DFT results

B3PW91 predicts that LaSF in P-6m2 (on the lattice of LaSeF) has a calculated bandgap energy of 3.06 eV. In the lab, unstrained LaSF (tetragonal, PbFCl type, P4/nmm) shows an optical gap of 3.0 eV (diffuse reflectance).
LAK predicts that NaLa2RuO6 in C2/m, no. 12 (remark: not the ground state) has a net spin moment of 0.30 Bohr magnetons per atom.